We ran r2SCAN on hexagonal GaTi2N (space group P63/mmc, hexagonal) and found that its plasma energy ħω_p along a is 3.9 eV and its plasma frequency ω_p along c is 3.6 eV.